DFT results

Q: What does r2SCAN give for GaSY2 (No. 166) (remark: metallic, and in good metals electrons carry most of the heat)?
A: The bulk over shear modulus is 1.72, the longitudinal sound speed is 5.25 km/s, the transverse sound speed is 3.00 km/s, the mean sound speed is 3.34 km/s, the Debye temperature is 348 K and the minimum lattice thermal conductivity is 0.77 W/(m K).

Q: What does r2SCAN give for Ca3CoN3 (No. 63)?
A: The bulk over shear modulus is 1.88, the longitudinal sound speed is 6.73 km/s, the transverse sound speed is 3.76 km/s, the mean sound speed is 4.18 km/s, the Debye temperature is 505 K and the minimum lattice thermal conductivity is 1.3 W/(m K).

Q: What does r2SCAN give for AuCaZn2 (No. 63) (remark: metallic, and in good metals electrons carry most of the heat)?
A: The bulk over shear modulus is 3.02, the longitudinal sound speed is 3.59 km/s, the transverse sound speed is 1.72 km/s, the mean sound speed is 1.94 km/s, the Debye temperature is 214 K and the minimum lattice thermal conductivity is 0.54 W/(m K).

Task: estimate the r2SCAN result for La2Zr3Si4 (P21/c) (remark: metallic, and in good metals electrons carry most of the heat).
Answer: bulk over shear modulus 1.60, longitudinal sound speed 5.75 km/s, transverse sound speed 3.36 km/s, mean sound speed 3.73 km/s, Debye temperature 397 K and minimum lattice thermal conductivity 0.89 W/(m K)